Simulation summary

Task: estimate the ωB97X-D3(BJ) result for gaseous Pd(OH)(hfac) (name: (hexafluoroacetylacetonato)(hydroxo)palladium).
Answer: zero-point energy 2.228 eV

Task: estimate the ωB97X-D3(BJ) result for gaseous SMe⁺ (singlet, rearranged, cation of: methanethiyl radical).
Answer: zero-point energy 0.968 eV, lowest harmonic vibrational wavenumber 850 cm^-1 and highest harmonic frequency 3270 cm^-1

Q: What does ωB97X-D3(BJ) give for gaseous CoCp(C4H6) (name: (butadiene)(cyclopentadienyl)cobalt)?
A: The zero-point energy is 4.764 eV.

Q: What does ωB97X-D3(BJ) give for gaseous Pd(NH2)(acac) (name: (acetylacetonato)(amido)palladium)?
A: The zero-point energy is 3.801 eV.

Q: What does ωB97X-D3(BJ) give for gaseous Cr(CO)5(SMe2) (name: pentacarbonyl(dimethyl sulfide)chromium)?
A: The zero-point energy is 3.322 eV.

Q: What does ωB97X-D3(BJ) give for gaseous YCl2(NiPr2)⁺ (doublet, cation of: dichloro(diisopropylamido)yttrium)?
A: The zero-point energy is 5.340 eV.

Q: What does ωB97X-D3(BJ) give for gaseous Ti(NMe2)3(O2CH)⁻ (doublet, anion of: tris(dimethylamido)(formato)titanium)?
A: The zero-point energy is 7.251 eV.

Task: estimate the ωB97X-D3(BJ) result for gaseous NbF4(OiPr)⁺ (doublet, cation of: tetrafluoro(isopropoxo)niobium) (remark: the ion is at best metastable).
Answer: zero-point energy 2.878 eV

Task: estimate the ωB97X-D3(BJ) result for gaseous Mg(OH)(acac) (name: (acetylacetonato)(hydroxo)magnesium).
Answer: zero-point energy 3.430 eV

Task: estimate the ωB97X-D3(BJ) result for gaseous Pt(MeCp)HMe2⁻ (doublet, rearranged, anion of: hydridodimethyl(methylcyclopentadienyl)platinum).
Answer: zero-point energy 5.159 eV

Task: estimate the ωB97X-D3(BJ) result for gaseous WCl5(thf) (name: pentachloro(tetrahydrofuran)tungsten).
Answer: zero-point energy 3.467 eV

Q: What does ωB97X-D3(BJ) give for gaseous MnCp(CO)(PH3) (name: carbonyl(cyclopentadienyl)(phosphine)manganese) (remark: a ground state's spin is unsure)?
A: The zero-point energy is 3.297 eV.

Task: estimate the ωB97X-D3(BJ) result for gaseous TeCl(NEt2) (name: chloro(diethylamido)tellurium).
Answer: zero-point energy 3.845 eV

Q: What does ωB97X-D3(BJ) give for gaseous S(NEtMe)2 (name: bis(ethylmethylamido)sulfur)?
A: The zero-point energy is 6.114 eV.

Q: What does ωB97X-D3(BJ) give for gaseous TeMe(NHtBu) (name: (tert-butylamido)(methyl)tellurium)?
A: The zero-point energy is 4.787 eV.

Task: estimate the ωB97X-D3(BJ) result for gaseous Si(OMe)3(dmp) (name: (3-dimethylaminopropyl)trimethoxysilane).
Answer: zero-point energy 8.148 eV

Q: What does ωB97X-D3(BJ) give for gaseous GeMe3(dmp)⁺ (doublet, rearranged, cation of: (3-dimethylaminopropyl)trimethylgermane)?
A: The zero-point energy is 7.603 eV.

Q: What does ωB97X-D3(BJ) give for gaseous BCpMe2⁻ (doublet, anion of: (cyclopentadienyl)dimethylborane)?
A: The zero-point energy is 4.293 eV.

Q: What does ωB97X-D3(BJ) give for gaseous Co(CO)2(NO)(NCMe)⁻ (doublet, in loosely held pieces, anion of: (acetonitrile)dicarbonyl(nitrosyl)cobalt)?
A: The zero-point energy is 1.867 eV.

Q: What does ωB97X-D3(BJ) give for gaseous Y(NH2)(NEtMe)2 (name: amidobis(ethylmethylamido)yttrium)?
A: The zero-point energy is 6.646 eV.

Q: What does ωB97X-D3(BJ) give for gaseous S(OEt)2 (name: diethoxosulfur)?
A: The zero-point energy is 3.899 eV.

Task: estimate the ωB97X-D3(BJ) result for gaseous Ge(Me-amd)2⁺ (doublet, cation of: bis(N,N'-dimethylacetamidinato)germanium).
Answer: zero-point energy 7.219 eV

Q: What does ωB97X-D3(BJ) give for gaseous Cr(CO)4(N2) (name: tetracarbonyl(dinitrogen)chromium)?
A: The zero-point energy is 1.152 eV.

Task: estimate the ωB97X-D3(BJ) result for gaseous YH(tBu)2⁻ (doublet, rearranged, anion of: bis(tert-butyl)hydridoyttrium).
Answer: zero-point energy 6.580 eV